Q: What does PBEsol give for orthorhombic Rh2CoCu2Al5 (Amm2, #38)?
A: The cell volume per atom is 12.7 Å³/atom.